## Sr2PdAu3As4 (P-4m2)
DFT-r2SCAN results
average volume of strontium atoms by Bader partitioning: 19.0 Å^3
average volume of palladium atoms by Bader partitioning: 20.7 Å^3
average volume of gold atoms by Bader partitioning: 24.1 Å^3
average volume of arsenic atoms by Bader partitioning: 21.4 Å^3

## tetragonal ZrPt7Ge2 (I4/mmm)
DFT-r2SCAN results
G-modulus: 73.5 GPa
elastic modulus: 198 GPa
Poisson's ratio: 0.34
mass per unit volume: 16.2 g/cc
modulus of hydrostatic compression: 211 GPa
elastic anisotropy (universal index): 0.34